Simulation summary

Compound & Case & Theory & Remark & Harmonic wavenumber [cm-1] \\
\hline
β-trisilicon tetranitride & Si$_\text{N}$-Mg$_\text{Si}$ complex, charge -2, C1 but nearly Cs symmetry, local vibrational mode: the highest of 4 found about its light atoms, mostly of atoms other than the defect's Mg & PBEsol at r²SCAN's lattice & further local modes may be missing & 1196 \\